{"compound": "ordered Mg0.75Cd0.25Te", "space_group": "P-4m2, No. 115", "system": "F in an interstitial position", "method": "r²SCAN+rVV10", "volume occupied by a single inserted F atom [Å³]": -4.9, "change in total magnetic moment of the cell on adding one F atom [μ_B]": 0.00}
{"compound": "Nb2O3", "space_group": "C2/c, No. 15", "system": "F in an interstitial position", "method": "r2SCAN meta-GGA", "volume occupied by a single inserted F atom [Å³]": 10.0, "change in total magnetic moment of the cell on adding one F atom [μ_B]": 0.00}
{"compound": "Mn2Fe(CN)6", "space_group": "P-31m, No. 162", "system": "F in an interstitial position", "method": "r2SCAN meta-GGA", "volume occupied by a single inserted F atom [Å³]": -5.5, "change in total magnetic moment of the cell on adding one F atom [μ_B]": 1}
{"compound": "Ti7SiN8", "space_group": "Fm-3m, No. 225", "system": "F in an interstitial position", "method": "r2SCAN meta-GGA", "volume occupied by a single inserted F atom [Å³]": 20.4, "change in total magnetic moment of the cell on adding one F atom [μ_B]": 0.00}
{"compound": "MnFe6Co", "space_group": "R-3m", "system": "interstitial F", "method": "r2SCAN meta-GGA", "volume occupied by a single inserted F atom [Å³]": 13.9, "change in total magnetic moment of the cell on adding one F atom [μ_B]": 2.2}
{"compound": "α-Al2O3", "space_group": "R-3c, No. 167", "system": "F in an interstitial position", "method": "r2SCAN meta-GGA", "volume occupied by a single inserted F atom [Å³]": 10.1, "change in total magnetic moment of the cell on adding one F atom [μ_B]": 1}
{"compound": "Ga2MoO6", "space_group": "P42/mnm, No. 136", "system": "F in an interstitial position", "method": "r2SCAN meta-GGA", "remark": "with one O atom pushed out of its site", "volume occupied by a single inserted F atom [Å³]": 11.3}
{"compound": "Ti2InN", "space_group": "P63/mmc, No. 194", "system": "F in an interstitial position", "method": "r2SCAN meta-GGA", "volume occupied by a single inserted F atom [Å³]": 12.8, "change in total magnetic moment of the cell on adding one F atom [μ_B]": 0.00}